Relaxed structures from a DFT study of the aqueous equilibrium [Ge(C2H4NO2)2(OH)2] + H2O ⇌ [Ge(C2H4NO2)2(OH)3]⁻ + H⁺; ligand, in any protonation state: glycinate

They can include metastable forms and fragments. Learned potentials proposed many of the starting structures.

A dissolved species (4 C, 1 Ge, 11 H, 2 N and 7 O atoms, charge -1, singlet), relaxed in B3LYP-D4 in a continuum of water:
25
pbc="F F F"
Ge -0.992 0.639 -0.472
N -0.888 -1.126 0.599
C -0.412 -2.206 -0.279
C 0.44 -1.62 -1.4
O 0.372 -0.336 -1.541
O 1.129 -2.353 -2.112
H -0.214 -1.004 1.375
H -1.806 -1.34 0.996
H -1.267 -2.719 -0.742
H 0.179 -2.947 0.276
N 0.55 1.401 0.742
C 1.976 1.053 0.573
C 2.358 -0.263 1.264
O 1.522 -0.773 2.063
O 3.498 -0.718 1.001
H 0.44 2.411 0.617
H 0.284 1.214 1.714
H 2.601 1.843 1.021
H 2.22 0.998 -0.494
O -2.188 1.272 0.802
O -2.27 -0.106 -1.608
O -0.721 2.18 -1.46
H -2.395 2.201 0.624
H -3.149 0.163 -1.302
H -1.267 2.136 -2.259

A dissolved species (4 C, 1 Ge, 11 H, 2 N and 7 O atoms, charge -1, singlet), relaxed in B3LYP-D4 in a continuum of water:
25
pbc="F F F"
Ge 1.057 -0.251 0.679
N -0.329 -1.497 -0.215
C -1.575 -1.498 0.568
C -1.692 -0.2 1.358
O -0.619 0.519 1.418
O -2.754 0.108 1.904
H 0.065 -2.437 -0.296
H -0.528 -1.142 -1.166
H -2.457 -1.608 -0.078
H -1.568 -2.329 1.288
N 0.877 1.049 -0.973
C -0.276 1.944 -1.197
C -1.454 1.249 -1.892
O -1.259 0.097 -2.375
O -2.524 1.902 -1.955
H 1.723 1.619 -0.886
H 1.015 0.481 -1.816
H -0.607 2.369 -0.242
H 0.032 2.78 -1.847
O 1.146 -1.538 2.026
O 2.471 -0.926 -0.319
O 1.926 1.093 1.609
H 1.58 -1.153 2.801
H 2.872 -1.657 0.175
H 2.877 1.029 1.434

A dissolved species with 12 outer waters (4 C, 1 Ge, 35 H, 2 N and 19 O atoms, charge -1, singlet), relaxed in B3LYP-D4 in a continuum of water:
61
pbc="F F F"
Ge -0.984 0.755 -0.608
N -1.297 -0.675 0.83
C -0.683 -1.961 0.459
C 0.162 -1.815 -0.794
O 0.193 -0.651 -1.339
O 0.786 -2.788 -1.243
H -0.956 -0.381 1.757
H -2.319 -0.802 0.931
H -1.455 -2.715 0.26
H -0.04 -2.337 1.265
N 0.651 1.538 0.43
C 2.032 1.174 0.054
C 2.515 -0.103 0.741
O 1.948 -0.44 1.82
O 3.472 -0.717 0.209
H 0.536 2.548 0.311
H 0.538 1.377 1.434
H 2.717 1.979 0.366
H 2.108 1.072 -1.033
O -2.078 1.906 0.388
O -2.357 0.031 -1.648
O -0.45 1.958 -1.922
H -1.997 2.816 0.055
H -3.15 0.579 -1.553
H -0.941 1.775 -2.737
O 2.368 -2.93 2.781
H 2.242 -2.007 2.433
H 1.702 -3.025 3.479
O 6.617 -1.254 -2.918
H 6.989 -0.578 -3.503
H 5.684 -0.961 -2.755
O 4.045 -0.473 -2.448
H 3.839 -0.515 -1.48
H 3.414 -1.105 -2.863
O -4.712 1.29 0.643
H -3.765 1.552 0.51
H -5.154 1.507 -0.192
O -1.377 2.406 2.959
H -2.154 2.618 3.497
H -1.73 2.166 2.062
O -4.154 -1.404 1.043
H -4.05 -1.826 0.162
H -4.455 -0.485 0.854
O 1.778 -4.653 0.655
H 1.396 -4.056 -0.021
H 1.981 -4.057 1.412
O -3.445 -2.424 -1.48
H -4.124 -2.459 -2.169
H -2.995 -1.545 -1.603
O -0.139 4.68 1.709
H -0.56 3.937 2.188
H -0.457 4.597 0.784
O -0.864 4.48 -1.003
H -0.705 3.609 -1.451
H -1.684 4.826 -1.386
O -0.184 -0.063 3.577
H -0.539 0.846 3.461
H 0.64 -0.096 3.047
O 2.253 -2.322 -3.522
H 1.658 -1.913 -4.168
H 1.688 -2.488 -2.729
